RbCuO2 (Cmcm), (100) surface, 4.9 Å film | HSE06 | CBM depth below vacuum: 1.1 eV
Mo2Ru5 (R-3m), (10-11) surface, 9.3 Å film | optB88-vdW | work function φ: 4.6 eV
monoclinic ordered Mg0.5Hg0.25Zn0.25Se0.5S0.5 (C2, no. 5) | r2SCAN | Debye temperature from elastic constants: 243.6 K
monoclinic cobalt(III) chloride (CoCl3) (C2/m, no. 12), 2D sheet, 3 layers | HISS | computed direct gap Eg,dir: 4.081 eV
CoAlCl6, Rh_Co in a sheet, 1 in 4 | LDA | CBM depth below vacuum: 5.6 eV
tetragonal Nb5In (P4/mmm, no. 123) | PET-OMAD-S (machine-learned potential) | incompressibility: 140 GPa
Sr2Ca (I4/mmm), (110) surface, 8.7 Å film | PBEsol | work function φ: 2.6 eV
tetragonal MgCu2Zn4 (I4/mmm, no. 139), (101) face, 7.7 Å film | PET-OMat-S (machine-learned potential) | surface energy per unit area: 1.0 J m⁻²
monoclinic Au8Ga3Sn2 (C2/m, no. 12), (100) face, 13.4 Å film | BEEF-vdW (remark: doubtful: it includes the strain energy of another functional's geometry) | surface energy per unit area: 0.6 J m⁻²
monoclinic Sr2AuIn3 (Cm, no. 8), Cd_In (site 3 of 3), 1 in 12 | mBEEF (remark: doubtful: it includes the strain energy of another functional's geometry) | energy of substitution: 0.3 eV
Ag4Cu, (001) film, about 11 Å thick ({103} on the underlying tetragonal axes), with Pd for the outermost Ag | r2SCAN | computed electronic band gap: 0.0 eV
Cd3SeTe2 (Cc), (010) surface, 6.7 Å film | HSE06 | computed electronic band gap: 2.2 eV